{"compound": "Pd3Pt2NiSiGe2", "space_group": "Pm", "method": "WC", "remark": "doubtful: it includes the strain energy of another functional's geometry", "mixing enthalpy with respect to Pm Pd3Pt2NiGe3 and Pm Pd3Pt2NiSi3 [meV/atom]": 1.578}